DFT results

* SiO2 on Si(001) (model 4), O atom (bonded to 2 Si at 1.63 to 1.64 Å with an angle of 138°; 3.2 Å from the defect's centre; 0.1 Å into the Si from the interface) at a Si dangling bond (backed by three Si, a centre of the Pb family) (charge 0; spin moment 1 μB; 1.3 Å into the Si from the interface) in a stack: PBEsol ΔSCF on HSE06 geometries (remark: atoms' shifts narrowly missed their lab check; one small model of the interface; the mean of any spin-split line; includes this model's interface dipole) core-level O 1s binding-energy shift (relative to the mean line inside the amorphous SiO2 without the defect) -1.17 eV
* amorphous Ga-Zn oxide (Ga:Zn = 5:1), O atom (neighbours Ga at 1.88 Å (which has 4 O), Ga at 1.92 Å (5 O), Zn at 1.93 Å (5 O); 2.4 Å from the defect) at interstitial H (charge -1; as H on metal; nearest metals Ga at 1.7 Å, Ga at 2.0 Å, Ga at 2.5 Å, Zn at 2.9 Å and Ga at 3.1 Å): r2SCAN ΔSCF (remark: not checked against measurements; a learned potential made the glass; usually not the lowest form at this charge; without the cell's charged background, about 0.2 eV higher per unit of positive charge) core-level O 1s binding-energy shift (relative to its element's mean in the defect-free film) -0.97 eV
* amorphous oxide with a metal composition of In:Ga:Zn = 1:1:2, O atom (neighbours Zn at 2.00 Å (which has 5 O), Zn at 2.05 Å (4 O), In at 2.10 Å (5 O), In at 2.12 Å (5 O); H at 2.23 Å; 2.23 Å from the defect) at interstitial H (charge -1; as H on metal; nearest metals Ga at 1.6 Å, Zn at 1.9 Å, Zn at 2.3 Å, In at 3.0 Å and Zn at 3.2 Å): LAK ΔSCF on r2SCAN geometries (remark: not checked against measurements; a learned potential made the glass; usually not the lowest form at this charge; includes a lasting rearrangement of the glass; without the cell's charged background, about 0.2 eV higher per unit of positive charge) core-level O 1s binding-energy shift (relative to its element's mean in the defect-free film) -0.12 eV
* β-gallium oxide, gallium-site gold, charge +2, on the Ga site with 6 O at 1.94 to 2.07 Å, atom: O with 2 Ga at 1.89 to 2.01 Å and 1 Au at 2.00 Å, 2.0 Å from the defect: HSE06 ΔSCF on r2SCAN geometries (remark: such values missed their lab check; less sure, as charge may have moved towards the hole) core-level O 1s binding-energy shift (relative to the same site in the perfect crystal) 1.52 eV, core-level O 1s binding-energy shift (relative to the mean over O's sites in the perfect crystal) 1.29 eV
* amorphous oxide with a metal composition of In:Ga:Zn = 4:1:1, O atom (neighbours Ga at 1.86 Å (which has 4 O), In at 2.06 Å (6 O), In at 2.17 Å (6 O); 3.73 Å from the defect) at an O vacancy holding one H (charge -1; as H on metal; the missing O was bonded to 3 In and 1 Ga; nearest metals In at 1.6 Å, In at 1.7 Å, In at 2.5 Å, In at 3.3 Å and In at 3.4 Å): r2SCAN ΔSCF (remark: not checked against measurements; a learned potential made the glass; it may ionize in a larger cell; metals trap two of the electrons, and in HSE06 such forms are almost never as stable as charge +1; without the cell's charged background, about 0.2 eV higher per unit of positive charge) core-level O 1s binding-energy shift (relative to its element's mean in the defect-free film) -0.40 eV
* silicon (100) surface in the 2×1 reconstruction with one hydrogen atom bonded to each dimer atom, O atom (in CO2; bonded to C) of reacted CO2 (inserted into a surface Si-Si bond), surface coverage 0.85 nm⁻²: PBEsol ΔSCF on r2SCAN+rVV10 geometries (remark: not checked against measurements; other products may be lower; less sure, as electrons probably drifted into a level that the hole pulls down) core-level O 1s binding-energy shift (relative to O bonded to C in gaseous CO2) -5.70 eV
* α-cristobalite SiO2(101) with 4.9 single silanols per nm², O atom (in C3H11HfO6Ti; bonded to H and Hf; one of 2 alike) of the adsorbed product of the step Hf-O-H* + Ti(OMe)4 → Hf-O-Ti(OMe)3* + MeOH (earlier: HfCl4 binds at O-H and loses Cl as HCl, then H2O replaces the grafted group's Cl with OH, releasing HCl (three times)), coverage 0.61 per nm²: PBEsol ΔSCF on r2SCAN+rVV10 geometries (remark: not checked against measurements; the product may have lower forms) core-level O 1s binding-energy shift (relative to O bonded to 2 H in gaseous H2O) -2.46 eV
* amorphous In-Ga-Zn oxide (In:Ga:Zn = 10:1:1), O atom (neighbours Ga at 1.88 Å (which has 4 O), In at 2.05 Å (5 O), Zn at 2.18 Å (5 O), In at 2.22 Å (6 O)), defect-free, quenched sample 4: LAK ΔSCF on r2SCAN geometries (remark: not checked against measurements; a learned potential made the glass) core-level O 1s binding-energy shift (relative to its element's mean in the defect-free film) 0.15 eV